We ran r2SCAN on r2SCAN+rVV10 geometries on a surface N atom (bonded to H and 3 Al; level with the adsorbate-free surface's top heavy atom) beside the adsorbed product of the step N2H4 → NHNH2* + H* (N2H4 dissociates at a bond to H) on bare AlN(10-10) (coverage 1.08 per nm²) (remark: the product may have lower forms) and found that its Bader charge of N (ground state) is -2.02 e and its Bader charge of N (with the core hole, counting its charge) is -1.59 e.

When an N atom (bonded to C and W, and to Si of the surface) of intact adsorbed W(NtBu)2(NMe2)2 on pristine β-Si3N4(0001) (coverage 0.67 per nm²) is calculated with r2SCAN on r2SCAN+rVV10 geometries (remark: the surface is metastable, as it has a lower form; partly dissociated, with a bond stretched by over 18%), the Bader charge of N (ground state) is -1.51 e.

When an N atom (in a molecule with no bond to the surface; bonded to 2 C and Si; one of 2 alike) of intact adsorbed SiMe2(NMe2)2 on Ru(0001), with a full layer of H in fcc hollows (coverage 0.99 per nm²) is calculated with r2SCAN on r2SCAN+rVV10 geometries (remark: at best metastable, as a reacted form is lower), the Bader charge of N (ground state) is -1.48 e.